## Tl3NSe2S (space group Cm)
PBEsol results
remark: doubtful: it includes the strain energy of another functional's geometry
Tl3NSe3–Tl3NS3 mixing energy (R3m endmembers as reference): -2.298 meV per atom